DFT results

According to LAK on r²SCAN geometries, an O atom (bonded to 1 In and 3 Zn; 2.48 Å from the defect) at an O vacancy (charge +2; the missing O was bonded to 1 In and 3 Zn; nearest metals Zn at 2.0 Å, In at 2.2 Å, Zn at 2.4 Å, Zn at 2.7 Å and Zn at 3.3 Å) in non-crystalline InGaZnO4 (remark: such values missed their lab check; a learned potential made the glass; includes a lasting rearrangement of the glass) has an electric quadrupole coupling constant C_Q of the O-17 nucleus of -2.48 MHz.